Simulation summary

Within transition-state theory on optB88-vdW//r2SCAN+rVV10, the reaction MoCl5 → MoCl4* + Cl* at a full inhibitor layer of benzoic acid (bound by PhCOOH → C7H5O2* + ½ H2; 2.0 per nm²), less one molecule per cell, on W(110) (clean surface) (1.48 nm² cell, gas at 10 Pa) (remark: not checked against measurements; from a constrained structure, not a true saddle; the product can fall back, so it assumes a further step that takes 1 s; with estimated vibrations) is found to have a log10 of net reaction events per site per second at 250 °C, disregarding competing reactions of 1.5, a log10 of net reaction events per site per second at 400 °C, disregarding competing reactions of 1.3 and a log10 of net reaction events per site per second at 550 °C, disregarding competing reactions of 1.3.
The reaction [C6H6N]* + LaCp3 → C5H5* + [C6H6N]La(C5H5)2 (LaCp3 = tris(cyclopentadienyl)lanthanum) at a full inhibitor layer of aniline (bound by aniline → C6H6N* + ½ H2; 4.5 per nm²) on clean TiN(100) surface (1.78 nm² cell, gas at 10 Pa) was studied in transition-state theory on r2SCAN+rVV10 (remark: not checked against measurements; an inhibitor lifts off the surface, over an unknown barrier; from a constrained structure, not a true saddle; its electronic state is in doubt; the final products' energy is unknown; with estimated vibrations), where its log10 of net reaction events per site per second at 150 °C, disregarding competing reactions equals -27.7, its log10 of net reaction events per site per second at 250 °C, disregarding competing reactions equals -22.6 and its log10 of net reaction events per site per second at 350 °C, disregarding competing reactions equals -19.2.